| Formula | Symmetry | Method | Remark | Result | expt. |
|---|---|---|---|---|---|
| Sn₂P₂Se₆ | R-3 | optB86b-vdW | - | formation energy -0.2 eV/atom | - |
| Na2IrO4 | Pbam | r2SCAN+rVV10 | - | formation energy -1.3 eV/atom | - |
| CsSrH₃ | Pm-3m | HSE06 | - | calculated least direct gap 3.85 eV | - |
| GdPd₄ | I4/m | r²SCAN | the crystal is unstable | energy to give off solid Gd 2.61 eV per atom | - |
| TlS | R3m | r²SCAN | - | magnetic moment 0.0 μB/atom | - |
| NaSrBr₃ | R-3 | r2SCAN+rVV10 | - | formation energy -2.1 eV/atom | - |
| LuAl | Cmcm | PBE | - | volume 23 Å³/atom | - |
| NaMnP₂O₇ | C2 | r2SCAN+U | - | largest atomic moment 3.41 μB; magnetisation 0.00 T; lead of parallel spins over the best other order -2 meV per magnetic atom | - |
| NaMo₃Te₃ | P6₃/m | r2SCAN+rVV10 | - | formation energy -0.5 eV/atom | - |
| rock-salt RbI | - | HSE06 | - | calculated band gap 4.8 eV | band gap = 6.3 eV (rock salt, mostly low-temperature values) |
| BeZr₆Br₁₂ | R-3 | r2SCAN+rVV10 | - | magnetic moment 0.0 μB/atom | - |
| AgBiSnSe₃ | C2/m | Slack's formula on r2SCAN+rVV10's elastic constants | - | lattice thermal conductivity at 300 K by Slack's formula 0.8 W/(m K) | - |
| LiB | P6₃/mmc | r²SCAN | - | formation energy -0.2 eV/atom | - |
| CaLu₂Ag₂S₅ | C2/m | r²SCAN | - | bulk modulus 69 GPa | - |
| CoOsIr | P3m1 | PBEsol | - | formation energy 0.0 eV/atom | - |
| α-UO3 | P-3m1 | r2SCAN+U | - | bulk modulus 186 GPa | - |
| Cd2VCl6 | R-3 | PBE | - | volume 28 Å³/atom | - |
| NaFe(SeO₄)₂ | C2/m | r²SCAN | - | formation energy -1.1 eV/atom | - |
| Al(OH)2F·2H2O | Pnnm | r2SCAN+rVV10 | - | formation energy -1.7 eV/atom | - |
| Eu2OsH6 | Fm-3m | r²SCAN | - | density 7.87 g/cm³; energy above competing phases -209 meV/atom; cohesive energy 3.61 eV/atom | - |
| CaCu₃O₄ | P4/mmm | r²SCAN | - | volume 12 Å³/atom | - |
| Li₂FeH₅ | Cmcm | PBE | - | magnetic moment 0.1 μB/atom | - |
| Cs₂NaAcCl₆ | Fm-3m | r2SCAN+rVV10 | - | magnetic moment 0.0 μB/atom | - |
| SrNiBN | P4/nmm | PBE | - | volume 13 Å³/atom | - |
| CrB₂O₄F₂ | Cm | HSE06 | - | calculated band gap 3.1 eV | - |
| KAlTe2 | I-4m2 | HSEsol | - | formation energy -0.9 eV/atom | - |
| RbGeH₃ | Pnma | r2SCAN+rVV10 | - | magnetic moment 0.0 μB/atom | - |
| Li₅AuAs₂ | Pmma | r2SCAN+rVV10 | - | volume 16 Å³/atom | - |
| Y₂AsO₂ | P-3m1 | r²SCAN | - | formation energy -3.0 eV/atom | - |
| B₃O₄F | Cmc2₁ | r2SCAN+rVV10 | - | binding energy of chains 123 meV/Å | - |
| Cr3ReB2 | Fdd2 | r²SCAN | - | formation energy -0.3 eV/atom | - |
| Ti₅As₃ | P6₃/mcm | r²SCAN | the magnetic order is undecided | largest atomic moment 0.36 μB; magnetisation 0.13 T; size of the spin polarisation at Fermi level 29 %; lead of parallel spins over the best other order 3 meV per magnetic atom | - |